At the AM05 level, rhombohedral Pb1 Te2 Zn1 (R$\bar{3}$m) shows a volume per atom of 28.3 Å3/atom.